Calculated properties

(CH3)3CN* on Mo(110), slab area 1.12 × 10⁻¹⁴ cm² per cell; rev-vdW-DF2 (remark: not checked against measurements; a forced packing, past saturation); integral formation energy per adsorbate at 4.5 nm⁻² coverage, vs. CH4(g), NH3(g) and H2(g) 1.88 eV
an adlayer of CH3O on Si-terminated C54-TiSi2(111), 1.36 nm² cell; RPBE//rev-vdW-DF2 (remark: not checked against measurements; the surface itself rearranges; lies above a mixture of thinner and denser layers in rev-vdW-DF2); integral formation energy per adsorbate at 4.4 nm⁻² coverage, vs. CH4(g), H2O(g) and H2(g) 0.74 eV
(0001) facet of Ti5Si3, Si/Ti-terminated, with adsorbed CN, slab area 1.44 × 10⁻¹⁴ cm² per cell; optB88-vdW//rev-vdW-DF2 (remark: not checked against measurements; the program warned about an electronic state); integral formation energy per adsorbate at 0.7 nm⁻² coverage, vs. CH4(g), NH3(g) and H2(g) 0.22 eV
CH3O adlayer on Si-terminated RhSi(011), MnP structure type, axes chosen so that b < a < c, slab area 1.58 × 10⁻¹⁴ cm² per cell; rev-vdW-DF2 (remark: not checked against measurements; the surface itself rearranges; may be far too high, as forms that rebuild the surface were set aside); integral formation energy per adsorbate at 10.7 nm⁻² coverage, vs. CH4(g), H2O(g) and H2(g) 0.57 eV; integral formation energy per adsorbate at 11.4 nm⁻² coverage, vs. CH4(g), H2O(g) and H2(g) 0.64 eV; integral formation energy per adsorbate at 12.0 nm⁻² coverage, vs. CH4(g), H2O(g) and H2(g) 0.88 eV